r²SCAN with HSE06 band edges predicts that carbon replacing oxygen in CaO2 in C2/c (host decomposition products as atomic reservoirs) (remark: further charges may be stable) has an E_form (E_F at midgap) of 6.40 eV.
r²SCAN with HSE06 band edges predicts that dysprosium replacing silver in SrAgP in P63/mmc (at the defect's most favorable μ limit) (remark: further charges may be stable) has an E_form (E_F at midgap) of 2.77 eV.
HSE06 predicts that beryllium replacing indium in c-In2O3 (remark: the host may rearrange around Be_In(+1); shallow levels aren't counted) has a maximum stable defect charge q of 1 e.
r²SCAN with HSE06 band edges predicts that sulfur replacing oxygen in smithsonite (ZnCO3) (remark: further charges may be stable) has a donor level (+/0) above E_v of 1.25 eV and a donor level (+/0) below E_c of 4.57 eV.
HSE06 gives Zr vacancy in Ca2HfZrO6 in P21/c a transition level (0/4-) above E_v of 1.86 eV and a transition level (0/4-) below E_c of 4.00 eV.
r²SCAN+U gives the (221) surface of LaNiB3O7 in Cmme (ending in 2 O over B) a specific surface energy of 1.02 J m-2.
r²SCAN+rVV10 predicts that TaS3 (20-1) in C2/m (top layer S, then S, Ta, S, S and Ta) has a work function of 5.98 eV.
HSE06 predicts that Cl_i migration in hexagonal BN (q=-1) has an energy barrier for migration within the (0 0 1) plane of 0.27 eV.
r2SCAN gives the (10-11) surface of Mg3Ga2S6 in R3 (ending in half a plane of Ga over S, from the bulk band edges) a valence band maximum below the vacuum level of 6.79 eV.
r²SCAN+rVV10 gives a neutral antimony vacancy in In2SbAs in I-42d (Sb-rich conditions) a defect formation energy of 2.59 eV.
r²SCAN with HSE06 band edges gives a barium vacancy in BaLa2PtO5 in P4/mbm (remark: further charges may be stable) a zero-phonon line for electron capture in charge state -1 of 3.00 eV, a relaxation energy E_rel (electron capture, initial charge -1) of 0.59 eV, an average phonon energy ⟨ħω⟩ for electron trapping at a defect of charge -1 of 72 meV, a lower bound on the electron–phonon coupling strength (Huang–Rhys S) for electron capture at defect charge -1 of 8.2, a classical barrier height E_b for radiationless electron capture at defect charge -1 of 2.43 eV and a photoluminescence peak energy for radiative recombination of a conduction-band electron with the defect in charge state -1 of 2.41 eV.
r²SCAN with HSE06 band edges predicts that a native oxygen interstitial in AlTaO4 in C2/m (at the defect's most favorable μ limit) (remark: further charges may be stable) has a ΔE_f(q = +2) with the Fermi energy at the VBM of 0.81 eV, a ΔE_f(q = +1) with the Fermi energy at the VBM of 0.98 eV, a ΔE_f(q = 0) with the Fermi energy at the VBM of 2.78 eV, a ΔE_f(q = -1) with the Fermi energy at the VBM of 5.75 eV and a ΔE_f(q = -2) with the Fermi energy at the VBM of 8.68 eV.
r2SCAN gives D03 Fe3Co (111) (top layer Fe, then Co and, on the other side, top layer Fe, then Fe and Co) an average surface energy of 2.87 J m-2 and a mean tensile surface stress averaged over in-plane directions of 1.1 N/m.
r²SCAN with HSE06 band edges gives a fluorine vacancy in SrCuTeF in P4/nmm a donor level (+/0) above E_v of 1.17 eV, a donor level (+/0) below E_c of 1.37 eV, an acceptor level (0/-) above E_v of 2.36 eV and an acceptor level (0/-) below E_c of 0.18 eV.
HSE06 predicts that Os vacancy in OsSbSe in P21/c (remark: further charges may be stable) has a donor level (+/0) above E_v of 0.68 eV, a donor level (+/0) below E_c of 1.11 eV, an acceptor level (0/-) above E_v of 0.81 eV, an acceptor level (0/-) below E_c of 0.98 eV, a double acceptor level (-/2-) above E_v of 0.91 eV and a double acceptor level (-/2-) below E_c of 0.88 eV.
r²SCAN with HSE06 band edges gives nitrogen replacing sulfur in olivine-type Ca2SiS4 (Wyckoff 4c, x = 0.05, y = 0.25, z = 0.72) a zero-phonon line for electron capture in charge state 0 of 3.16 eV, a relaxation energy E_rel (electron capture, initial charge 0) of 0.85 eV, an average phonon energy ⟨ħω⟩ for electron trapping at a defect of charge 0 of 44 meV, a lower bound on the electron–phonon coupling strength (Huang–Rhys S) for electron capture at defect charge 0 of 19.4, a classical barrier height E_b for radiationless electron capture at defect charge 0 of 1.59 eV and a photoluminescence peak energy for radiative recombination of a conduction-band electron with the defect in charge state 0 of 2.32 eV.